amorphous InGaZnO4 with a low mass density of 4.75 g cm⁻³, O atom (bonded to 2 In and 1 Zn; 3.38 Å from the defect) at an O vacancy holding two H (charge +2; as one H on metal and a hydroxyl; the missing O was bonded to 2 In and 1 Ga; nearest metals Ga at 1.7 Å, In at 2.0 Å, In at 2.4 Å, Ga at 3.3 Å and Zn at 3.8 Å) / LAK on r2SCAN geometries (remark: such values missed their lab check; a learned potential made the glass) / ¹⁷O QCC (C_Q) 3.76 MHz